Calculated properties

excess Li atom dissolved in P-doped SiO2 glass with P:Si of 1:8, net charge +1, mean of the cells; r2SCAN (remark: not checked against measurements; the glass is a bond-switching model); energy barrier to migrate 10 Å from the most stable site: 0.86 eV
an extra Cu atom in amorphous GeSe, charge 0, mean over cells; DD-PBE0 on r²SCAN geometries (remark: not checked against measurements; a learned potential made the glass; charge or spin leaves the guest in some cells); energy barrier to migrate 10 Å from the most stable site: 0.81 eV
Ca atom inserted into amorphous AlN, net charge +2, mean of the cells; PBEsol on r²SCAN geometries (remark: not checked against measurements; a learned potential made the glass; a lower path may be missing); energy barrier to migrate 10 Å from the most stable site: 3.40 eV
an extra Mo atom in porous organosilicate glass (SiCOH) with two methyl groups to three Si, charge +1, mean over cells; HSE06 on r²SCAN geometries (remark: not checked against measurements; the glass is a bond-switching model; an electronic state is unsure; a saddle is unconfirmed; a lower path may be missing); energy barrier to migrate 10 Å from the most stable site: 2.30 eV
Fe atom inserted into amorphous SiO2, net charge +1, mean of the cells; r²SCAN+rVV10 on r²SCAN geometries (remark: the same calculation in r2SCAN missed its lab check; a learned potential made the glass); energy barrier to migrate 10 Å from the most stable site: 0.66 eV
Na atom inserted into amorphous Na2Si2O5, net charge +1, mean of the cells; r2SCAN (remark: not checked against measurements; a learned potential made the glass); energy barrier to migrate 10 Å from the most stable site: 0.91 eV
Zn atom inserted into amorphous Si3N4, net charge 0, mean of the cells; r²SCAN+rVV10 on r²SCAN geometries (remark: not checked against measurements; a learned potential made the glass; the guest binds to a flaw of the glass in some cells; a lower path may be missing); energy barrier to migrate 10 Å from the most stable site: 3.58 eV
Ca atom inserted into amorphous SiO2, net charge +2, mean of the cells; r2SCAN (remark: not checked against measurements; a learned potential made the glass); energy barrier to migrate 10 Å from the most stable site: 1.02 eV